1. CaH2P4O12 in P21/c: r2SCAN shifted to the HSE06 gap refractive index for 589 nm light polarised at an angle of 38° to the a-axis 1.52, refractive index at 35° from [001] at a wavelength of 589 nm 1.53, refractive index n along [010] at λ = 589 nm 1.57
2. hexagonal Bi1 Na2 Rb4 Sb1 in P6̄m2, #187: r2SCAN+rVV10 effective mass of electrons 0.14 m_e
3. monoclinic C₄H₁₄Cl₂N₂O in C2/c, #15: r2SCAN+rVV10 Vzz(O) -14.7 ×10²¹ V/m², EFG asymmetry (O) 0.79, magnitude of CQ(O) 9.08 MHz, maximum oxygen nuclear quadrupole resonance (NQR) frequency 2.48 MHz, Vzz(N) -2.42 ×10²¹ V/m², EFG asymmetry (N) 0.88
4. hexagonal Ag3 Mg1 in P6₃/mmc, #194: r²SCAN interband ε2 at 3 eV 1.5, interband ε2 at 5 eV 3.6
5. Li3TeI in P21/m: HSE computed energy gap 3.63 eV
6. orthorhombic Ge2 Rh4 Si2 Zr3 in Immm, #71: r²SCAN mean net atomic charge of Zr from Bader analysis 1.66 e, mean net atomic charge of Rh from Bader analysis -0.97 e, mean net atomic charge of Ge from Bader analysis -0.89 e, mean net atomic charge of Si from Bader analysis 0.34 e
7. triclinic Ni7 Pd1 Rh2 in P1̄, #2: r²SCAN average volume per atom 11.8 Å³/atom
8. ScCoNiIn in F-43m: r²SCAN largest on-site spin moment (sphere-integrated) 1.55 μ_B
9. rhombohedral Cu3 S3 Sc1 in R3̄, #148: HSE computed direct gap Eg^dir 2.20 eV, computed band gap including spin-orbit coupling 1.94 eV [measured: Cu3 S3 Sc1 (trigonal, P-3): band gap 1.86 eV (thermal gap from conductivity)]
10. triclinic Cl8 Pa2 Tl1 in P1̄, #2: r2SCAN+rVV10 electronic density of states N(EF) with SO coupling 0.42 per eV per atom
11. LaScCu2 in P4/mmm: r²SCAN interband ε2 at 0.5 eV 69, interband ε2 at 0.75 eV 55, interband ε2 at 1 eV 31, interband ε2 at 1.25 eV 16, interband ε2 at 1.5 eV 13, interband ε2 at 2 eV 13
12. orthorhombic Ga1 Ru2 Y6 in Immm, #71: r²SCAN unscreened Drude plasma energy 1.60 eV, minimum unscreened ħω_p over polarizations 1.52 eV, lowest plasmon energy ħω_pl 12.58 eV, quasi-static Q_LSPR (−ε1/ε2) at 633 nm 0.05, fraction of incident sunlight absorbed by an opaque specimen 43 %, T_lum (film thickness 10 nm) 21 %
13. monoclinic O6 Sn1 Sr2 Zr1 in P2₁/c, #14: r2SCAN shifted to the HSE06 gap n(0) 1.93, ε∞ 3.73, 589 nm refractive index 1.96, birefringence in the long-wavelength limit 0.009, Δn(589 nm) 0.010, Abbe's number 44
14. Ca3GaAl3 in C2/m: r²SCAN stiffness coefficient c44 41.2 GPa, stiffness coefficient c55 30.2 GPa, stiffness coefficient c66 28.2 GPa, stiffness coefficient c15 0.1 GPa, stiffness coefficient c25 2.8 GPa, stiffness coefficient c35 0.3 GPa
15. Rb2Na2OsO6 in C2/m: r²SCAN effective mass of electrons 1.80 m_e
16. hexagonal Au1 In3 Pd1 Sc3 in P6̄, #174: r²SCAN E_f -0.74 eV per atom